With LAK on r2SCAN geometries, we obtain for an O atom (neighbours Ga at 1.88 Å (which has 3 O), Ga at 1.89 Å (4 O), In at 2.16 Å (5 O); 2.55 Å from the defect) at interstitial H (charge -1; as H on metal; nearest metals Ga at 1.6 Å, In at 2.1 Å, Zn at 2.6 Å, Zn at 3.2 Å and Zn at 3.3 Å) in amorphous InGaZnO4 (cooled at 3 K/ps) (remark: such values missed their lab check; a learned potential made the glass; usually not the lowest form at this charge; includes a lasting rearrangement of the glass) a C_Q (e²qQ/h) of ¹⁷O of 4.81 MHz and a quadrupolar asymmetry parameter η$_Q$ of 0.60.